CaMg4Y (#187)
functional: DFT-PBEsol
ΔEf: -0.1 eV per atom

defect chalcopyrite zinc gallium sulfide, antimony on the zinc site, site fraction 1/5
functional: HSE06@PBE
theoretical maximum bandgap in the neighbourhood of the Fermi energy: 1.392 eV
theoretical HOMO-LUMO gap: 0.914 eV
total spin moment ms of the cell: 1 Bohr magnetons
maximum atom-resolved spin moment: 0.217 Bohr magnetons